First-principles data

| Compound | Space group | Functional | Result |
|---|---|---|---|
| monoclinic In1 S1 Se1 | #14 | DFT-PBEsol | hole mass (harmonic mean over directions) 0.759 m_e; shear modulus (Hill average) 15.07 GPa; Young's modulus (Hill average) 38.73 GPa; Poisson's ratio (Hill average) 0.285; longitudinal speed of sound in a polycrystal 3.204 km/s |
| tetragonal Al3 Ga1 In4 P8 | #119 | DFT-r2SCAN | hole mass (harmonic mean over directions) 0.260 m_e |